LDA gives CaGeO3 perovskite in Pnma a conduction-band effective mass of 0.61 m₀.

r²SCAN predicts that Zn8S5Se3 in P3m1 (-2% biaxial strain in the (0001) plane) has a conduction-band effective mass of 0.17 m₀.

r²SCAN gives Sn2BiTaO6 in Amm2 a conduction-band effective mass of 1.00 m₀.

PBEsol gives Na2CO3 in C2/m (+3% uniaxial strain along [001], other dimensions held) a conduction-band effective mass of 0.61 m₀.

LDA predicts that Ga2Al2AsSb3 in R3m (-1.5% uniaxial strain along [0001]) has a conduction-band effective mass of 0.16 m₀.

r²SCAN predicts that Cs2AuCuO2 in C2/m has a conduction-band effective mass of 0.98 m₀.

PBE gives PbCdS2 in R3m (at 4 GPa) a conduction-band effective mass of 0.66 m₀.

PBEsol gives In2AlP2Sb in Imm2 (+1% uniaxial strain along [001]) (remark: doubtful: the gap is so narrow that the bands may be inverted) a conduction-band effective mass of 0.05 m₀.

rev-vdW-DF2 predicts that WMoSe2Te2 in P-6m2 (remark: doubtful) has a conduction-band effective mass of 0.47 m₀.

PBEsol predicts that Sr2HfTiO6 in P4/mmm (at 5 GPa) has a conduction-band effective mass of 0.61 m₀.

r²SCAN gives GaPO4 in I-4 a conduction-band effective mass of 0.55 m₀.

r²SCAN predicts that Cd3ZnS4 in Cm has a conduction-band effective mass of 0.17 m₀.

PBEsol predicts that Zn3S2Se in I-4m2 (-1.5% biaxial strain in the (001) plane) has a conduction-band effective mass of 0.14 m₀.

vdW-DF-cx predicts that SnGeO4 in Pmn2_1 has a conduction-band effective mass of 0.15 m₀.

PBEsol gives Mg5ZnS6 in C2/m (+1% uniaxial strain along [100]) a conduction-band effective mass of 0.38 m₀.

PBEsol gives Li3NbS4 in P-43m (+1.5% biaxial strain in the (001) plane) (remark: doubtful) a conduction-band effective mass of 1.87 m₀.

PBEsol predicts that CdZnGa4O8 in F-43m (-2.4% uniaxial strain along [110]) has a conduction-band effective mass of 0.22 m₀.

PBEsol predicts that a two-dimensional crystal of Sn2SeTe (+2% biaxial strain in its plane) (remark: doubtful: the k-points may have missed a band edge, or a crossing of bands) has a conduction-band effective mass of 0.09 m₀.

rev-vdW-DF2 predicts that W2Mo2SeTe7 in P3m1 has a conduction-band effective mass of 0.58 m₀.

PBEsol predicts that Na2GeO3 in Cmc2_1 (+0.75% biaxial strain in the (001) plane) has a conduction-band effective mass of 0.42 m₀.

LAK predicts that Pb2InTaO6 in I4/m has a conduction-band effective mass of 0.33 m₀.

PBEsol predicts that a two-dimensional crystal of InSe (+1% uniaxial strain along a shortest lattice vector) has a conduction-band effective mass of 0.31 m₀.

r²SCAN+rVV10 predicts that TiSiO4 in Cmmm has a conduction-band effective mass of 0.90 m₀.

PBEsol predicts that YScAl2N4 in C2 (remark: doubtful) has a conduction-band effective mass of 0.33 m₀.

PBE+D3(BJ) predicts that BiPN2Cl4 in Cm (remark: doubtful) has a conduction-band effective mass of 1.72 m₀.

In experiments on unstrained ZnS (phase not stated), the electron mass is 0.27 m_e. PBE predicts that 10H-ZnS in P6_3mc (-3% uniaxial strain along [1-100]) has a conduction-band effective mass of 0.18 m₀.

PBEsol gives SrBi2Ta2O9 in I4/mmm (at 6 GPa) a conduction-band effective mass of 0.41 m₀.

LDA predicts that InGaPAs in I2_12_12_1 (remark: doubtful: the gap is so narrow that the bands may be inverted) has a conduction-band effective mass of 0.03 m₀.

PBEsol gives Fe2Se3O9 in P6_3/m (+3% uniaxial strain along [0001]) (remark: not the ground state) a conduction-band effective mass of 1.77 m₀.

LDA predicts that Rb2Au2I5Cl in Cm (-3% biaxial strain in the (100) plane) has a conduction-band effective mass of 0.14 m₀.

PBEsol predicts that a two-dimensional crystal of Bi2S3 has a conduction-band effective mass of 0.14 m₀.

vdW-DF2 gives InGa2B3N6 in P3m1 a conduction-band effective mass of 0.53 m₀.